DFT results

tetragonal Ti3BC3 in P4/mmm, tetragonal was studied in r2SCAN meta-GGA, where its near-Fermi-level density of states (DOS, window half-width ≈ 0.2 eV) equals 0.247 states/eV per atom.